First-principles data

Formula, Space group, Case, Method, Result
4H-SiC, -, "pair made of silicon-site vanadium and carbon-site fluorine, 4H polytype, charge +3, Cs symmetry, atom: the defect's F, with 3 Si as neighbours", PBEsol at r2SCAN's lattice, Einstein frequency along the stiffest axis (all other atoms fixed) 271 1/cm
C, "Fd-3m, No. 227", "pair made of nitrogen on a lattice site and aluminum on a lattice site, charge -1, Cs symmetry, atom: the defect's N, with 2 C and 1 Al as neighbours", r²SCAN, Einstein frequency along the stiffest axis (all other atoms fixed) 1057 1/cm; middle principal Einstein frequency of the atom with the rest of the lattice held fixed 1001 1/cm; Einstein wavenumber along the softest principal axis (all other atoms fixed) 669 1/cm